DFT results

Sc3PtC4 [Immm] by r²SCAN => E_f -0.6 eV per atom
HfGaAuO3 [P2_1/c, no. 14] by r²SCAN => E_f -2.4 eV per atom
Sb4Si2Te3 [P-3m1, no. 164] by r2SCAN+D4 => E_f 0.0 eV per atom
Be2VMg [P3m1, no. 156] by r²SCAN => E_f 0.2 eV per atom
Ga3Cu5 [Pmm2, no. 25] by GGA-PBEsol => E_f -0.1 eV per atom
Al8Mn4Nb [I4/mmm, no. 139] by GGA-PBEsol => E_f -0.2 eV per atom
TiFeAsSe2 [C2/m, no. 12] by r2SCAN+rVV10 => E_f -0.7 eV per atom
AgCaTe2 [C2, no. 5] by r²SCAN => E_f -1.0 eV per atom